Simulation summary

r2SCAN+rVV10 gives Bi5 cluster on Al(111) (non-reacted adsorption configuration) (remark: this method missed its lab check) an energy of the heaped or upright form less the flat-lying form of 0.47 eV. r2SCAN meta-GGA gives hydrogen at an interstitial site in α-quartz germanium oxide (M_tot = 1 μ_B at q = 0, M_tot = 0 μ_B at q = -1) (remark: one charge is never the lowest (negative U); one vibration describes it poorly; from an extrapolated curve; such values missed their lab check) a Huang Rhys factor (charge -1, from the geometry of charge 0) of 51. DD-r2SCAN predicts that antimony on a lattice site paired with zinc on a lattice site in Si (elemental silicon) (energetically preferred configuration in each charge state) has a transition level above valence band (0/-1) of 0.30 eV, a pressure coefficient of the transition level's height above the valence band (0/-1) of -4 meV/GPa and a pressure coefficient of the transition level's depth below the conduction band (0/-1) of -13 meV/GPa. RPBE//rev-vdW-DF2 gives the reaction Cu(hfac)(vtms)* → Cu(hfac)* + vtms* on Al-terminated θ-CuAl2(001) precovered with 1.6 CH3CH(CH2)CH3 per nm² (1.83 nm² cell, hfac: hexafluoroacetylacetonate, vtms: vinyltrimethylsilane, SiC5H12) (remark: the layer has a lower arrangement that the search missed; the barrier may be too high, as the path starts above the reactants' lowest state; the saddle has no imaginary mode on a rigid slab; the layer rearranges into a lower form than its reference) an activation barrier from the adsorbed reactant of 0.96 eV and an energy of the transition state relative to the gas-phase reactant of -0.07 eV. r2SCAN meta-GGA gives (10-10) cleavage through a layer of substitutional Ge on Al sites in AlN (aluminium nitride) (space group P63mc) (WZ structure, 1 Ge per 4 primitive 2D cells (1.62 per nm²), cell charge q = 0, layer spacing at the cut 1.79 Å, Al and N outermost on each face, Ge in the still intact crystal) a Bader charge of Ge of 1.48 e, a shortest Ge-N distance of 1.977 Å, a magnetic moment of Ge of 0.21 μB and an expansion normal to the sheet of 0.04 Å. CCSD(T)//ωB97X-D3(BJ) predicts that the gas-phase conversion of W(CH3)6 to W(CH3)5Cl via protonolysis by HCl with release of CH4 (remark: the same calculation in ωB97M-V missed its lab check on transition metals' reaction enthalpies) has a reaction enthalpy at 298 K of -153.2 kJ/mol. DFT (PBEsol) gives the band of the symmetric Mo-Si stretch of SiH bonded to four Mo (one mode per cell) at the reacting site after the step SiH3* → SiH2* + H* (earlier: SiH4 dissociates at its bond to H) on bare Mo(110) (1.1 nm² cell) (remark: the product may have lower forms) a mean length of the stretching bonds of 2.592 Å. HISS gives the nitrogen-decorated oxygen vacancy close to the a-Al2O3/bixbyite-In2O3(001) interface (a-Al2O3 side of interface 1, d = 1.2 Å) (remark: one site in one model; a metastable level in HSE06; includes a wider rearrangement of the stack; the same calculation in HSE06 missed its lab check) a transition level above valence band of bixbyite In2O3 (+4/+3) of 3.05 eV and a transition level above valence band of bixbyite In2O3 (+3/+2) of 1.85 eV. r2SCAN+rVV10 gives the 4-cation-layer CeO2(100) slab (fluorite, Fm-3m) in vacuum (bare surfaces) (remark: not checked against measurements) a surface stress along the cell's 5.43 Å edge (positive if tensile) of 1.17 N/m, a surface stress perpendicular to the cell's 5.43 Å edge (positive if tensile) of 1.17 N/m and a magnitude of the shear surface stress along the cell's 5.43 Å edge of 4.07 N/m. PBEsol on rescaled r2SCAN geometries gives an unsupported (10-10) film with a thickness of 1.17 nm, made of Al3Pt2 (space group P-3m1) (10 atomic layers thick, Al-terminated top and bottom, current in the [1-210] direction at 300 K) (remark: not checked against measurements) a ballistic conductance per width of 5.29 G₀/nm, a ballistic conductance per cross-sectional area of 0.352 ×10¹⁵ S/m², a ratio to the bulk's ballistic conductance per area of 0.725 and a ratio to the bulk's conductivity (at the same constant relaxation time) of 0.711. r2SCAN ΔSCF gives a Zn atom (with a share of the trapped electrons; neighbours O at 1.99, 2.01 and 2.08 Å; nearest metal In at 2.69 Å; 1.78 Å from the defect) at an O vacancy holding one H (charge -1; as H on metal; the missing O was bonded to 1 In and 2 Zn; nearest metals Zn at 1.8 Å, In at 1.9 Å, Zn at 1.9 Å, In at 3.1 Å and Ga at 3.5 Å) in amorphous oxide with a metal composition of In:Ga:Zn = 3:1:2 (remark: not checked against measurements; a learned potential made the glass; it may ionize in a larger cell; metals trap two of the electrons, and in HSE06 such forms are almost never as stable as charge +1; without the cell's charged background, about 0.2 eV higher per unit of positive charge) a core-level Zn 2p binding-energy shift (relative to its element's mean in the defect-free film) of 0.15 eV. PBE0-D3(BJ)//ωB97X-D3(BJ) gives the gas-phase protolysis AlCl3 + PH3 → Al(PH2)Cl2 + HCl a reaction enthalpy at 298 K of 91.0 kJ/mol. r2SCAN with a full core hole predicts that an O atom (neighbours Ga at 2.00 Å (which has 5 O), In at 2.11 Å (4 O), Zn at 2.14 Å (4 O), In at 2.26 Å (5 O); 2.76 Å from the defect) at an O vacancy (charge +2; the missing O was bonded to 2 In, 1 Ga and 1 Zn; nearest metals Ga at 2.0 Å, Zn at 2.0 Å, In at 2.2 Å, In at 2.7 Å and In at 2.8 Å) in amorphous InGaZnO4 of low density (5.53 g/cm³) (1 eV broadening, energy scale calibrated to ZnO's measured peak) (remark: such values missed their lab check; a learned potential made the glass) has an onset of the O K-edge absorption (where the cross-section reaches 0.25 Mb) of 531.45 eV, a centroid of the O K-edge absorption (over 528 to 548 eV) of 538.26 eV, a peak energy of the O K-edge absorption (1st of 5 peaks) of 532.5 eV, a peak energy of the O K-edge absorption (2nd of 5 peaks) of 534.3 eV, a peak energy of the O K-edge absorption (3rd of 5 peaks) of 536.3 eV and a peak energy of the O K-edge absorption (4th of 5 peaks) of 538.4 eV. HSE06 on r2SCAN geometries predicts that an O atom (bonded to 3 Ga at 1.78 to 1.92 Å) in gallium zinc oxide (amorphous, 5 Ga per 1 Zn) (no defects, quench #5) (remark: such values missed their lab check; a learned potential made the glass) has a quadrupole coupling C_Q of ¹⁷O of 4.71 MHz. TASK on r2SCAN geometries gives GaSb (F-43m) with Se on 1.56% of the Sb sites (2.7×10²⁰ cm⁻³) (periodic array of neutral dopants, at the undoped r2SCAN+rVV10 lattice, no spin-orbit coupling) (remark: the same calculation in HSE06 missed its lab check) a theoretical change in the band gap on doping (between the host-like band edges) of -0.208 eV. harmonic transition-state theory on optB88-vdW//rev-vdW-DF2 predicts that the reaction AlH2(acac)* → AlH2* + acac* on Al-terminated NiAl(100) (acac: acetylacetonate) (remark: the same calculation in rev-vdW-DF2 missed its lab check on barriers) has a log10 of the backward rate constant in s⁻¹ (300 °C, per site at unit coverages) of 6.4 and a log10 of the reaction probability per collision from the gas (300 °C) of 0.0. transition-state theory on HSE06-D3(BJ)//r2SCAN+rVV10 predicts that the etch step (*Ge)Ge(OH)3 + H2O(g) + NH3(g) → *GeH + Ge(OH)4(g) + NH3(g) (H2O breaking the last Ge-Ge back bond, with NH3 as the proton's relay; once the site has reacted with 2 H2O) on Ge(111), with one H on each top Ge atom (1.25 nm² cell) (remark: r2SCAN+rVV10 missed its lab check on barriers) has a log10 of the rate constant of crossing the barrier in s⁻¹ (from the adsorbed state, 25 °C) of -6.9, a log10 of the rate constant of crossing the barrier in s⁻¹ (from the adsorbed state, 250 °C) of 0.9 and a log10 of the rate constant of crossing the barrier in s⁻¹ (from the adsorbed state, 600 °C) of 5.0. PW6B95-D3(BJ)//ωB97X-D3(BJ) gives the gas-phase reaction CoCp(CO)2 + Si(OCH3)(OSiH3)3 → Co(CH3O)(CO)2 + Si(OSiH3)3(cyclo[CHCHCHCHCH]) (second reactant: a molecular model of a methoxy group; surface modeled: silica) (remark: not checked against measurements; a lower saddle may exist) a transition-state enthalpy at 298 K (relative to the separated reactants, triplet path, step 2 of 2) of 156.7 kJ/mol. HSE06 on r2SCAN geometries predicts that a Ga atom (bonded to 4 O at 1.82 to 1.87 Å) in gallium zinc oxide (amorphous, 2 Ga per 1 Zn) (no defects, quench #6) (remark: such values missed their lab check; a learned potential made the glass) has a quadrupole coupling C_Q of ⁷¹Ga of 20.3 MHz. HSE06 hybrid DFT gives Ag on Y's site in YAl3N4 (space group Cm) (an ordered alloy) (remark: a further charge may be stable) a highest stable charge of 2 e and a lowest stable charge of -2 e. harmonic transition-state theory on RPBE//rev-vdW-DF2 predicts that the decomposition of surface-bound RuH2(PF3)4 to surface-bound RuH(PF3)4 and H on Ru(0001) with 7.5 coadsorbed O atoms per nm² (supercell area of 1.59 nm²) (remark: an adsorbed state may be short-lived; it may split as it lands; may be too fast, as any rise to the separated fragments isn't counted; the reactant is unbound in this method, so this means little) has a log10 of the forward rate constant in s⁻¹ (200 °C) of 6.5, a log10 of the forward rate constant in s⁻¹ (300 °C) of 7.7 and a log10 of the forward rate constant in s⁻¹ (400 °C) of 8.4. PW6B95-D3(BJ)//ωB97X-D3(BJ) gives the gas-phase ligand exchange AlH(CH3)2 + SnCl4 → AlH(CH3)Cl + Sn(CH3)Cl3 (remark: not checked against measurements) a reaction enthalpy at 298 K of -100.2 kJ/mol. ωB97M-V//ωB97X-D3(BJ) gives gaseous MnEt(CO)5 (name: pentacarbonyl(ethyl)manganese) a C 2p share of the extra electron's orbital in the relaxed anion of 40 %, a Mn 3d share of the extra electron's orbital in the relaxed anion of 27 %, a O 2p share of the extra electron's orbital in the relaxed anion of 21 %, a C 2s share of the extra electron's orbital in the relaxed anion of 7 %, a share of the extra electron's orbital in the relaxed anion that lies outside the free atoms' occupied shells of 5 % and a root-mean-square radius of the extra electron's orbital in the relaxed anion of 2.0 Å. PBE0-D3(BJ) on r2SCAN+rVV10 geometries gives the reaction Hf-O + H2 → Hf-H + H-O of one molecule with one Hf-O bond in a-Hf2Si2O5N2 (at one 1.96 Å bond picked for a low transition state, with the attacked Hf bonded to 4 O and 2 N, and the leaving O to 1 Si and 1 Hf at an angle of 131° to the bond) (remark: the same calculation in r2SCAN+rVV10 missed its lab check on reaction energies; a learned potential made the glass; other bonds change too; the search is unsure in glasses with a metal; the attacked bond doesn't fully break) a reaction energy (from the free gas and the empty glass, negative if favourable) of 0.66 eV.